Calculated properties

Compound  System  Method  Remark  Reverse activation energy, taken as the largest rise from a minimum to a saddle point [eV]
clean InN(11-20)  reaction Mg (adatom) + In (top layer) → Mg (top layer) + In (adatom) (an adatom's exchange into the top layer), 1.40 nm² cell  RPBE//r²SCAN+rVV10  not checked against measurements  1.69